Computed values

r²SCAN+D3(BJ)-ATM gives AlAgO2 (I-42d) a ΔEf of -2.11 eV/atom. DFT (r2SCAN) gives AlGaSrS4 (P4/nbm) a ΔEf of -1.55 eV/atom. SCAN+rVV10 gives SrGe5Te6 (C2/m) (remark: doubtful: it includes the strain energy of another functional's geometry) a ΔEf of -0.28 eV/atom. PET-OMat-S (machine-learned potential) predicts that Hg2ZnCdSTe3 (Amm2) has a ΔEf of -0.32 eV/atom. r²SCAN+D3(BJ)-ATM predicts that Cs6OPo2 (P-3m1) has a ΔEf of -1.19 eV/atom. r²SCAN+SOC predicts that LaBaN4 (C2) has a ΔEf of -0.83 eV/atom. TM predicts that NbYSe4 (I41/a) has a ΔEf of -1.03 eV/atom. DFT-PBEsol gives Cu2InAlSe2S2 (P1) a ΔEf of -0.59 eV/atom.